First-principles data

phosphonium bromide in P4/nmm, sheet, 2 layers; HSE06+D3; theoretical smallest direct gap 4.726 eV
MgHgSe₂ in I4̄2d; hybrid DFT (HSE06); theoretical smallest direct gap 1.640 eV
BaCdO₂ in Pnma, (001) facet, 11.9 Å film; optB88-vdW; theoretical smallest direct gap 1.502 eV
AgInHfS₃ in Cmcm; rMS-RPBEl; theoretical smallest direct gap 0.920 eV
Ba₂HgO₂Br₂ in C2/m, (010) facet, 6.4 Å film; hybrid DFT (HSE06); theoretical smallest direct gap 4.234 eV
Cd₂Zn₃S₄Se in I4̄m2, (100) facet, 7.9 Å film; hybrid DFT (HSE06); theoretical smallest direct gap 2.925 eV
MgAg₂GeS₄ in I4̄, (100) facet, 8.5 Å film; r2SCAN+rVV10; theoretical smallest direct gap 1.748 eV
Al₅P₂Sb₃ in Imm2, (100) facet, 8.3 Å film; DFT (LDA); theoretical smallest direct gap 1.028 eV
pyrite-type lead dioxide in Pa3̄, (110) facet, 5.7 Å film; hybrid DFT (HSE06); theoretical smallest direct gap 0.955 eV
Li2Nb2Se3S in P3m1, (11-20) surface, 6.9 Å film; DFT (r2SCAN) (remark: doubtful: the gap is so narrow that the bands may be crossed or inverted); theoretical smallest direct gap 0.183 eV
orthorhombic perovskite zinc metagermanate, (100) facet, 7.6 Å film; hybrid DFT (HSE06); theoretical smallest direct gap 3.321 eV
Mg₅ZnO₆ in P4̄m2, (110) facet, 11.9 Å film; HSEsol; theoretical smallest direct gap 3.588 eV
Mg₂Cd₃Se₂Te₃ in Imm2, (010) facet, 8.9 Å film; mBEEF; theoretical smallest direct gap 2.009 eV
AgInSeTe in Cc, (010) surface, 8.8 Å film; DFT-PBEsol; theoretical smallest direct gap 1.020 eV
Sc₃NO₃ in P2₁/m, (010) facet, 4.7 Å film; HSE12; theoretical smallest direct gap 3.782 eV
aluminum sulfide in C2/m, (100) facet, 7.4 Å film; GW (G0W0 from r2SCAN); theoretical smallest direct gap 3.858 eV; vs expt.: bulk Al2S3 (P61): band gap = 4.1 eV